First-principles data

compound	case	functional	remark	result
hydroxylated α-quartz SiO2(0001) (9.7 geminal silanols/nm²)	etch step (*O)2SiF2 + ClF3(g) → (*O)SiF3 + *OClF2 (ClF3 breaking the Si-O back bond), in-plane cell area of 1.44 nm²	HSE06-D3(BJ)//r²SCAN+rVV10 with a CCSD(T) cluster correction	not checked against measurements	energy change on adsorption of the intact reactant (negative if bound) -0.49 eV; E_rxn (product minus isolated reactants) 0.59 eV
Si(100) 2×1 with both atoms of every dimer bearing one H	etch step Cl2(g) → Cl (held as an anion, near the surface but with no covalent bond to it) + Cl (on its neighbour Si), with the surface's Si-Si parted (the first reaction of Cl2 near the Si-Si back bond of (*Si)2(*SiH)SiCl), cell area 1.18 nm²	RPBE//r²SCAN+rVV10	not checked against measurements; a structure isn't fully relaxed	energy of adsorption before the reaction step (negative if bound) 0.12 eV; energy change from the separated reactants to the product 0.32 eV
bare wurtzite ZnO(10-10)	reaction SiH2(NEt2)2 → SiH2(NEt2)* + NEt2* (dissociative adsorption), 1.34 nm² cell	r²SCAN+rVV10	not checked against measurements	energy of adsorption before reaction, with negative values for bound states -3.13 eV; energy change on going from the separated reactants to the product -2.05 eV; E_rxn at the most stable site found (product vs. separated reactants) -2.31 eV
Ge(111), with one H on each top Ge atom	etch step (*Ge)2GeI2 + HI(g) → (*Ge)GeI3 + *GeH (HI breaking the Ge-Ge back bond; once the site has reacted with 1 HI), 1.25 nm² cell	r²SCAN+rVV10	not checked against measurements	energy of adsorption before the reaction step (negative if bound) -0.27 eV; energy change from the separated reactants to the product -0.24 eV
hydroxylated monoclinic HfO2(-111), with 2.3 terminal OH and 2.3 bridging OH per nm²	reaction OH* + tBuOH → OtBu* + H2O (surface group's replacement), 1.31 nm² cell	r²SCAN+rVV10	not checked against measurements	energy change on reactant adsorption (adsorbed minus separated) -1.50 eV; E(separated products) − E(separated reactants) -0.09 eV; E(separated products) − E(separated reactants) at the best site found -0.23 eV; ΔE (separated reactants → adsorbed products, before desorption) -1.07 eV; gaseous product desorption energy 0.99 eV